Calculated properties

Q: What does LDA (VWN) give for fluorite-type cobalt disilicide?
A: The total DOS at the Fermi energy is 0.350 states/eV per atom and the avg. Fermi velocity v_F is 7.459 10⁵ m/s.

Q: What does optB88-vdW give for a film, in (11-20) orientation, of NbSiC2 (≈8-Å-thick layer)?
A: The total DOS at the Fermi energy is 0.261 states/eV per atom.

Task: estimate the DFT-r2SCAN result for PbSiGe2 (P3m1).
Answer: total DOS at the Fermi energy 0.093 states/eV per atom

Task: estimate the DFT-PBEsol result for the (100) surface of CoNiB2 (Pmn21) (7.4 Å film).
Answer: total DOS at the Fermi energy 0.693 states/eV per atom